orthorhombic YWC2 (Pnma, orthorhombic)
functional: r²SCAN
shear modulus: 122 GPa
modulus of elasticity: 309 GPa